First-principles data

* CaAl2Si2-type BaMg2As2 in P-3m1, No. 164, (11-20) slab, 8.9 Å film: LDA VBM depth below vacuum 3.95 eV
* delta-AuSn in P63/mmc, No. 194, Ta_Sn defect, 1 in 16: LDA (remark: doubtful: it includes the strain energy of another functional's geometry) substitutional energy 2.71 eV
* Zr2WMo3 in R-3m, No. 166, neutral W_Zr defect, 24-atom cell, from the pure elements: vdW-DF3-opt1 (remark: doubtful: it includes the strain energy of another functional's geometry) ΔEf 1.81 eV
* SrPtPoO6 in P312, No. 149, neutral V_O defect, 27-atom cell: LDA calculated width of the largest electronic gap close to EF 0.954 eV, calculated energy separation between the highest filled and lowest empty states 0.492 eV
* W3MoS3Se5 in P3m1, No. 156, P_Se defect (site 1 of 5), 1 in 15: PBE0 calculated width of the largest electronic gap close to EF 0.435 eV, calculated energy separation between the highest filled and lowest empty states 0.000 eV
* InGa3Al2N4P2 in C2, No. 5: mBEEF calculated electronic band gap 0.24 eV
* YPdGe2 in P21/m, No. 11: r2SCAN+D3(BJ)-ATM cell volume per atom 19.2 A^3/atom
* Ti5Si in Cmmm, No. 65, Mn_Ti defect (site 1 of 3), 1 in 30: PBEsol density of electronic states g(E) within roughly 0.4 eV on either side of the Fermi level 1.283 states/eV per atom
* IrSi in P21/c, (010) surface, 6.8 Å film: HSE06 density of electronic states g(E) within roughly 0.2 eV on either side of the Fermi level 0.203 states/eV per atom
* Ti3CuAl2 in P2/m, No. 10, neutral Al_Cu defect, 24-atom cell: r2SCAN average outward movement of the atoms coordinating the defect site 0.016 angstrom, maximum host-atom displacement 0.049 angstrom
* LaPdBi2, (101) slab, about 8 Å thick (on the ordered crystal's own axes): PBEsol E_vac − EF 4.15 eV
* ThCr2Si2-type BaRu2As2: r2SCAN cell volume per atom 21.5 A^3/atom
* Mn2Co5Ni in I4/mmm, No. 139, Li_Mn defect, 1 in 8: r2SCAN cell parameter a 4.923 angstrom, unit-cell parameter c 7.578 angstrom, doped-site bond distance d_avg, averaged over the 12 nearest neighbours 2.504 angstrom, per-atom volume change ΔV/V0 -0.774 %
* Ge7C in Imm2, No. 44: LDA calculated energy separation between the highest filled and lowest empty states 0.000 eV
* Hf3ZrS2Se6 in P3m1, No. 156, Br_S defect (site 1 of 2), 1 in 8: rVV10 calculated energy separation between the highest filled and lowest empty states 0.000 eV
* Li2PdTeO6 in R3, No. 146, neutral V_O defect (site 1 of 2), 40-atom cell: r2SCAN average outward movement of the atoms coordinating the defect site 0.106 angstrom, maximum host-atom displacement 0.458 angstrom